Chevrel-phase Mo3Te4 by r2SCAN+rVV10 → bulk elastic modulus 43 GPa
BaFeGe2Mn4Sb in P4/nmm by DFT-r2SCAN (remark: the magnetic order is undecided) → largest atomic magnetic moment 4.09 Bohr magnetons, net magnetization 0.58 T, magnitude of the spin polarization at the Fermi level 50 %, energy by which FM order is favored over the best competing order -71 meV per magnetic atom